| compound | space group | case | theory | remark | ΔE^f (q = -3, EF = Ev, hydrostatic, ΔV/V0 = -1.5%) [meV] | ΔE^f (q = -3, EF = Ev, hydrostatic, ΔV/V0 = +1.5%) [meV] | strain-induced shift in formation energy under -2% in-plane biaxial strain on (001), q = -3, EF = E_VBM [meV] | strain-induced shift in formation energy under +2% in-plane biaxial strain on (001), q = -3, EF = E_VBM [meV] | strain-induced shift in formation energy for the lowest-energy defect orientation, uniaxial stress along [100], -1% strain, q = -3, EF = E_VBM [meV] | strain-induced shift in formation energy for the lowest-energy defect orientation, uniaxial stress along [100], +1% strain, q = -3, EF = E_VBM [meV] |
|---|---|---|---|---|---|---|---|---|---|---|
| wurtzite AlN | P6_3mc | Vac_{Al}-C_{N}, in its lowest form at each charge | DFT-HSE06 | the pair may not be bound; not checked against measurements | 180 | -196 | 954 | -1132 | 176 | -235 |